r2SCAN gives Fe6IrGe (P4/mmm) a net magnetization of 2.18 Bohr magnetons per atom.
r2SCAN+U shifted to the HSE06 gap predicts that Cs2LiCrO4 (Cc) has a n (E ∥ b, λ = 589 nm) of 1.80, a principal refractive index at 589 nm (28° from a) of 1.88 and a principal refractive index at 589 nm (axis inclined 29° to c) of 1.89.
r2SCAN predicts that Mg3Ru2 (P4132) has an EFG tensor eigenvalue Vzz for Mg of 1.96 ×10²¹ V/m², an asymmetry parameter η of the Mg EFG tensor of 0.09, a magnitude of CQ(Mg) of 9.41 MHz, a Mg NQR frequency ν_NQR (highest line) of 2.82 MHz, an EFG tensor eigenvalue Vzz for Ru of -7.07 ×10²¹ V/m² and an asymmetry parameter η of the Ru EFG tensor of 0.00.
r2SCAN gives Hf3In4 (P4/mbm) a volume per atom of 23.2 Å^3/atom.
r2SCAN gives LiCuPdO4 (Imma) a spacing between the uppermost valence band and the next one of like spin of 0.25 eV.
r2SCAN+rVV10 gives Sc4GeCl6 (Pbam) a D(EF) of 0.37 per eV per atom.
r2SCAN predicts that La2NiGa6 (Fm-3m) has an occupation n_5d per La atom of 2.4, a barycentre of the filled part of the La 5d band referenced to the Fermi energy of -2.60 eV, an occupation n_4f per La atom of 0.2, a barycentre of the filled part of the La 4f band referenced to the Fermi energy of -1.59 eV, an occupation n_3d per Ni atom of 8.8 and a barycentre of the filled part of the Ni 3d band referenced to the Fermi energy of -2.04 eV.
HSE06 gives Na2TlPbCl6 (R3) a computed smallest direct band-gap energy Eg,dir of 0.92 eV and a computed band gap including spin-orbit coupling of 0.77 eV.
r2SCAN+rVV10 predicts that C30H28S2 (P-1) has an effective electron mass at 4° to the b* axis of 4.2 m₀, a mn* at 13° to the bc-plane normal of 8.9 m₀ and an effective mass of electrons at an angle of 11° to the crystallographic c axis of 43 m₀.
r2SCAN gives Y2Ni3PtP4 (P-4m2) an EFG tensor eigenvalue Vzz for Y of -1.39 ×10²¹ V/m² and an asymmetry parameter η of the Y EFG tensor of 0.32.
r2SCAN+rVV10 shifted to the HSE06 gap predicts that C9H18Cl2N6OS (P-1) has a principal refractive index at 589 nm (axis inclined 18° to c) of 1.56, a principal refractive index at 589 nm (29° from a) of 1.81 and an index of refraction at 41° to the b-axis for a wavelength of 589 nm of 2.21.
r2SCAN+U gives BaSr2Mn2Si4O14 (C2) a 300 K effective density of valence-band states NV of 1.1e+21 cm⁻³, a spacing between the uppermost valence band and the next one of like spin of 0.01 eV and a magnitude of the VBM offset between spin channels of 0.69 eV.
r2SCAN+rVV10 gives MoTe3SeBr (P-1) a volume per atom of 29.3 Å^3/atom.
r2SCAN+rVV10 predicts that Pb9(ClO4)2F16 (R-3) has an incompressibility of 47 GPa.
r2SCAN predicts that Hf6Ni2S (C2/m) has a volume per atom of 18.7 Å^3/atom.
r2SCAN gives Hf6InGa (P4/mmm) a distance between the nearest hafnium and gallium atoms of 3.03 Å, a distance between nearest hafnium atoms of 3.03 Å and a distance between the nearest hafnium and indium atoms of 3.08 Å.
r2SCAN gives tin-119 Mössbauer spectra of La2MgSn (P4/mmm) a δ(Sn) relative to CaSnO3 or SnO2 of 1.91 mm/s, a ΔEQ(Sn) of 0.83 mm/s, an EFG tensor eigenvalue Vzz for Sn of -9.99 ×10²¹ V/m² and an asymmetry parameter η of the Sn EFG tensor of 0.00.
HSE06 gives CaBiO3 (R-3) a computed band gap Eg of 0.00 eV.
r2SCAN predicts that Ba2Au6SnSb (C2/m) has an optical reflectivity R at 450 nm of 54 %, an optical reflectivity R at 550 nm of 57 %, an optical reflectivity R at 633 nm of 61 % and an optical reflectivity R at 650 nm of 62 %.
r2SCAN gives Mn2Ni3Si (P63/mmc) a distance between the nearest nickel and silicon atoms of 2.30 Å and a distance between the nearest manganese and nickel atoms of 2.66 Å.
r2SCAN gives Zr3Mo (Imm2) a D(EF) of 0.83 per eV per atom.
r2SCAN+rVV10 predicts that Sc5HfSb6 (C2/m) has an imaginary part of the interband dielectric function at 0.5 eV of 6.1, an imaginary part of the interband dielectric function at 0.75 eV of 11, an imaginary part of the interband dielectric function at 1 eV of 11, an imaginary part of the interband dielectric function at 1.25 eV of 11, an imaginary part of the interband dielectric function at 1.5 eV of 13 and an imaginary part of the interband dielectric function at 2 eV of 16.
r2SCAN+rVV10 shifted to the HSE06 gap predicts that NaAsF4 (P21/c) has an energy at which direct absorption first reaches 1 per micrometre of 6.78 eV, a computed absorption onset energy minus bandgap of 0.11 eV, an energy at which direct absorption first reaches 10 per micrometre of 6.88 eV, a 589 nm absorption coefficient due to k-conserving transitions of 0.00 per μm and an ideal solar cell efficiency η (thickness L = 0.5 μm, direct absorption) of 0.0 %.
r2SCAN+U shifted to the HSE06 gap gives Ca2ZrVO6 (C2/m) a computed absorption onset energy minus bandgap of 0.39 eV, an energy at which direct absorption first reaches 10 per micrometre of 4.45 eV, a 589 nm absorption coefficient due to k-conserving transitions of 0.00 per μm and an ideal solar cell efficiency η (thickness L = 0.5 μm, direct absorption) of 4.0 %.